formula	symmetry	theory	result
tetragonal CoFeV6	P4/mmm	r²SCAN	occupation n_3d per V atom 4.0; V 3d-band center vs. EF (occupied states) -1.76 eV; occupation n_3d per Fe atom 6.8; Fe 3d-band center vs. EF (occupied states) -2.59 eV; occupation n_3d per Co atom 7.8; Co 3d-band center vs. EF (occupied states) -2.51 eV
orthorhombic MgP2RaSr	Cmc21	r2SCAN+rVV10	occupation n_3p per P atom 5.0; phosphorus 3p band centre (filled states only, valence band top at zero) -1.29 eV
tetragonal FeO4SnZn	P4122	r2SCAN+U	occupation n_3d per Zn atom 9.9; zinc 3d band centre (filled states only, valence band top at zero) -5.65 eV; occupation n_3d per Fe atom 6.2; iron 3d band centre (filled states only, valence band top at zero) -3.53 eV; occupation n_5s per Sn atom 0.6; tin 5s band centre (filled states only, valence band top at zero) -7.97 eV
trigonal C3Hf8N3Zn2	P-3m1	r²SCAN	occupation n_2p per N atom 4.1; N 2p-band center vs. EF (occupied states) -5.74 eV
triclinic SSbSeTl	P-1	r2SCAN+rVV10	occupation n_6s per Tl atom 1.9; thallium 6s band centre (filled states only, valence band top at zero) -4.44 eV; occupation n_6p per Tl atom 1.0; occupation n_5s per Sb atom 1.8; antimony 5s band centre (filled states only, valence band top at zero) -8.73 eV; occupation n_5p per Sb atom 2.5
orthorhombic B5H2K3O10	Fdd2	r²SCAN	occupation n_2p per O atom 5.0; oxygen 2p band centre (filled states only, valence band top at zero) -2.70 eV
monoclinic Cu2InPt8	C2/m	r²SCAN	occupation n_5d per Pt atom 9.0; Pt 5d-band center vs. EF (occupied states) -3.26 eV; occupation n_3d per Cu atom 9.7; Cu 3d-band center vs. EF (occupied states) -2.29 eV; occupation n_5s per In atom 1.1; In 5s-band center vs. EF (occupied states) -7.20 eV
orthorhombic FHOSr	Pmn21	r²SCAN	occupation n_2p per O atom 5.2; oxygen 2p band centre (filled states only, valence band top at zero) -0.99 eV; occupation n_1s per H atom 0.3; hydrogen 1s band centre (filled states only, valence band top at zero) -4.05 eV; occupation n_2p per F atom 5.8; fluorine 2p band centre (filled states only, valence band top at zero) -2.39 eV
trigonal Cl6PaRb2	P-3m1	r2SCAN+rVV10	occupation n_4p per Rb atom 6.0; rubidium 4p band centre (filled states only, valence band top at zero) -11.59 eV; occupation n_6d per Pa atom 2.2; occupation n_5f per Pa atom 1.8; protactinium 5f band centre (filled states only, valence band top at zero) -1.67 eV; occupation n_3p per Cl atom 5.4
Ti6InSb	Pm-3	r²SCAN	occupation n_3d per Ti atom 2.9; Ti 3d-band center vs. EF (occupied states) -1.35 eV; occupation n_5s per In atom 1.2; In 5s-band center vs. EF (occupied states) -6.46 eV; occupation n_5p per In atom 2.9; In 5p-band center vs. EF (occupied states) -2.35 eV
BaInAl	C2/m	r²SCAN	occupation n_3p per Al atom 2.5; Al 3p-band center vs. EF (occupied states) -2.38 eV
triclinic N7Sr5W2	P-1	r²SCAN	occupation n_5d per W atom 3.7; tungsten 5d band centre (filled states only, valence band top at zero) -4.18 eV; occupation n_2p per N atom 4.4; nitrogen 2p band centre (filled states only, valence band top at zero) -2.99 eV
monoclinic Ru2Sc2Zr3	C2/m	r²SCAN	occupation n_3d per Sc atom 1.7; Sc 3d-band center vs. EF (occupied states) -1.50 eV; occupation n_4d per Zr atom 3.0; Zr 4d-band center vs. EF (occupied states) -2.05 eV; occupation n_4d per Ru atom 7.4; Ru 4d-band center vs. EF (occupied states) -2.66 eV
trigonal MoS2Se4W2	P3m1	r2SCAN+rVV10	occupation n_3p per S atom 4.3; sulfur 3p band centre (filled states only, valence band top at zero) -4.29 eV
cubic CdCl6Cs2Sn	Fm-3m	r2SCAN+rVV10	occupation n_5p per Sn atom 1.4; occupation n_3p per Cl atom 5.6; chlorine 3p band centre (filled states only, valence band top at zero) -2.90 eV
monoclinic Ge2Hf2Mn	C2/m	r²SCAN	occupation n_5d per Hf atom 3.2; Hf 5d-band center vs. EF (occupied states) -2.38 eV; occupation n_3d per Mn atom 5.8; Mn 3d-band center vs. EF (occupied states) -2.60 eV; occupation n_4s per Ge atom 1.3; Ge 4s-band center vs. EF (occupied states) -9.65 eV
VMo5Rh6	Immm	r²SCAN	occupation n_3d per V atom 3.8; V 3d-band center vs. EF (occupied states) -1.85 eV; occupation n_4d per Mo atom 5.1; Mo 4d-band center vs. EF (occupied states) -2.79 eV; occupation n_4d per Rh atom 8.2; Rh 4d-band center vs. EF (occupied states) -3.20 eV
monoclinic C10H24Cl2GeP2	C2/c	r2SCAN+rVV10	occupation n_4s per Ge atom 1.8; germanium 4s band centre (filled states only, valence band top at zero) -5.49 eV; occupation n_4p per Ge atom 2.1; occupation n_2p per C atom 3.4; occupation n_3p per P atom 2.8; occupation n_1s per H atom 0.7
orthorhombic CsHgPuS3	Cmcm	r2SCAN+rVV10	occupation n_5p per Cs atom 6.0; cesium 5p band centre (filled states only, valence band top at zero) -9.05 eV; occupation n_5d per Hg atom 9.9; mercury 5d band centre (filled states only, valence band top at zero) -7.81 eV; occupation n_6d per Pu atom 2.1; occupation n_5f per Pu atom 5.4
Ca2InBi5	Cmmm	r2SCAN+rVV10	occupation n_5s per In atom 1.5; In 5s-band center vs. EF (occupied states) -4.96 eV; occupation n_5p per In atom 1.9; occupation n_6s per Bi atom 1.9; Bi 6s-band center vs. EF (occupied states) -10.96 eV; occupation n_6p per Bi atom 3.5
CrPd6Au5	Immm	r²SCAN	occupation n_3d per Cr atom 4.8; Cr 3d-band center vs. EF (occupied states) -1.60 eV; occupation n_4d per Pd atom 9.4; Pd 4d-band center vs. EF (occupied states) -2.22 eV; occupation n_5d per Au atom 9.7; Au 5d-band center vs. EF (occupied states) -4.11 eV
tetragonal CsHgNaTe2	I-4m2	r2SCAN+rVV10	occupation n_5p per Te atom 5.0; tellurium 5p band centre (filled states only, valence band top at zero) -1.40 eV
tetragonal Ir4La2Sb3Zn	P-4m2	r²SCAN	occupation n_5d per La atom 2.2; La 5d-band center vs. EF (occupied states) -2.82 eV; occupation n_4f per La atom 0.2; La 4f-band center vs. EF (occupied states) -1.95 eV; occupation n_5d per Ir atom 8.2; Ir 5d-band center vs. EF (occupied states) -2.95 eV
orthorhombic Ba2CdS3	Pnma	r2SCAN+rVV10	occupation n_5p per Ba atom 6.0; barium 5p band centre (filled states only, valence band top at zero) -11.86 eV; occupation n_4d per Cd atom 10; cadmium 4d band centre (filled states only, valence band top at zero) -7.66 eV; occupation n_3p per S atom 5.4; sulfur 3p band centre (filled states only, valence band top at zero) -1.33 eV
triclinic C10H16Cu2I2NP	P-1	r2SCAN+rVV10	occupation n_2p per N atom 3.4; nitrogen 2p band centre (filled states only, valence band top at zero) -5.66 eV; occupation n_1s per H atom 0.7; hydrogen 1s band centre (filled states only, valence band top at zero) -6.20 eV; occupation n_3d per Cu atom 9.8; copper 3d band centre (filled states only, valence band top at zero) -1.51 eV
monoclinic C10H10Li2O8S2	P21/c	r2SCAN+rVV10	occupation n_1s per H atom 0.6; hydrogen 1s band centre (filled states only, valence band top at zero) -6.11 eV; occupation n_2p per C atom 2.9; carbon 2p band centre (filled states only, valence band top at zero) -4.65 eV; occupation n_2p per O atom 5.0; oxygen 2p band centre (filled states only, valence band top at zero) -3.79 eV
cubic CuIrSnTi	F-43m	r²SCAN	occupation n_3d per Ti atom 2.9; titanium 3d band centre (filled states only, valence band top at zero) -2.18 eV; occupation n_5d per Ir atom 8.2; iridium 5d band centre (filled states only, valence band top at zero) -3.19 eV; occupation n_3d per Cu atom 9.8; copper 3d band centre (filled states only, valence band top at zero) -3.30 eV
monoclinic AlCsP2S6Te	C2	r2SCAN+rVV10	occupation n_5p per Te atom 4.0; tellurium 5p band centre (filled states only, valence band top at zero) -2.07 eV; occupation n_3p per S atom 4.6; sulfur 3p band centre (filled states only, valence band top at zero) -2.53 eV
orthorhombic Ba2In2O5	Pmm2	r²SCAN	occupation n_5p per Ba atom 5.9; barium 5p band centre (filled states only, valence band top at zero) -10.96 eV; occupation n_5s per In atom 0.6; indium 5s band centre (filled states only, valence band top at zero) -5.26 eV; occupation n_5p per In atom 0.8; indium 5p band centre (filled states only, valence band top at zero) -3.18 eV
orthorhombic BFeMn	Cmcm	r²SCAN	occupation n_3d per Mn atom 5.8; Mn 3d-band center vs. EF (occupied states) -2.34 eV; occupation n_3d per Fe atom 6.7; Fe 3d-band center vs. EF (occupied states) -2.39 eV; occupation n_2p per B atom 2.7; B 2p-band center vs. EF (occupied states) -5.22 eV
triclinic Co3(SeO3)3·H2O	P-1	r2SCAN+U	occupation n_2p per O atom 5.0; oxygen 2p band centre (filled states only, valence band top at zero) -3.59 eV
orthorhombic AlGa2Pd	Cmcm	r²SCAN	occupation n_4d per Pd atom 9.2; Pd 4d-band center vs. EF (occupied states) -4.43 eV; occupation n_4s per Ga atom 1.1; Ga 4s-band center vs. EF (occupied states) -6.70 eV; occupation n_4p per Ga atom 2.1; Ga 4p-band center vs. EF (occupied states) -4.04 eV